Calculated properties

Compound  System  Functional  Remark  Energy of the transition state relative to the neutral dangling bond alone and H2S in the gas [eV]
•Si≡(Ge,O,Si) dangling bond near the interface of the HfO2/SiO2/Si0.75Ge0.25(001) stack with the Si0.75Ge0.25 strained to Si  0.6 Å into the Si0.75Ge0.25 from interface 1, the upper (001) face of Si0.75Ge0.25 against SiO2, total charge 0, reaction: Si• + H2S → Si-SH + H  RPBE  one path at one site in one model; the released atom ends up bonded, not free; more than one step, with one saddle converged; not checked against measurements  1.87